Calculations on a surface Cu atom (bonded to H and 8 Cu; level with the adsorbate-free surface's top heavy atom; one of 3 alike) beside the adsorbed product of the step N2H4 → NHNH2* + H* (N2H4 dissociates at a bond to H) on adsorbate-free Cu(100) (θ = 0.99 nm⁻²) with r2SCAN+rVV10 (remark: the product may have lower forms) yield a bond length Cu-H of 1.85 Å, a shortest bond length Cu-Cu of 2.43 Å and a longest bond length Cu-Cu of 2.59 Å. With r2SCAN+rVV10, we obtain for a surface Cu atom (bonded to H and O; 0.9 Å below the adsorbate-free surface's top heavy atom) beside reacted SiH2(NEt2)2 (split into C8H21N2Si (on Cu and O) and H (on Cu)) on clean Cu2O(111) slab (θ = 0.81 nm⁻²) (remark: another termination may be more stable; the surface is metastable, as it has a lower form; includes a rearrangement of the slab; other products may be lower) a bond length Cu-H of 1.63 Å and a bond length Cu-O of 1.90 Å.